DFT results

When the band of the Si-O stretch of OH bonded to Si (3 modes per cell) at the reacting site after the step Si-O-H* + HfCl4 → Si-O-HfCl3* + HCl (earlier: SiCl4 binds at O-H and loses Cl as HCl, then H2O replaces the grafted group's Cl with OH, releasing HCl (three times)) on Q³ α-cristobalite SiO2(101) surface (4.9 SiOH nm⁻²) (A_cell = 1.6 nm²) is calculated with DFT-PBEsol (remark: not checked against measurements; the product may have lower forms), the infrared intensity (per cell, field normal to the surface) is 190 km/mol.